Computed values

crystal; case; theory; remark; result
α-tungsten monocarbide; on the lattice of WN; LAK; -; average DOS within approximately ±0.2 eV of the Fermi level 0.096 states/eV per atom
B2 cobalt monoaluminide; +2.25% uniaxial strain along [001]; PW91; -; average DOS within approximately ±0.2 eV of the Fermi level 0.429 states/eV per atom
full-Heusler FeNi2Si; -; DFT-PBE; -; "average DOS within approximately ±0.2 eV of the Fermi level 0.781 states/eV per atom; mean Fermi speed 3.505 10⁵ m/s; spin polarization ratio near the Fermi energy -41.34 %; VRH shear modulus G 27.85 GPa; E_VRH 79.67 GPa; single-crystal elastic constant C11 190.9 GPa"
cubic Laves phase Ir2La; -; DFT-r2SCAN; doubtful; average DOS within approximately ±0.2 eV of the Fermi level 0.467 states/eV per atom